Calculated properties

Q: What does r²SCAN+rVV10 give for the etch step (*O)SiF3 + CHF3(g) → *OCHF2 + SiF4(g) (CHF3 breaking the last Si-O back bond; once the site has reacted with 2 HF) on a-SiO₂ (4.1 OH/nm²) (at the Si atom initially coordinated to three F at 1.56, 1.57 and 1.57 Å and one O at 1.60 Å, breaking the 1.60 Å bond, 1.45 nm² supercell) (remark: not checked against measurements; a better way to the gas may need less; one patch of a glass that a learned potential made; one site of one small amorphous model; the surface is metastable, as it has a lower form)?
A: The desorption energy of the gaseous product is 0.39 eV.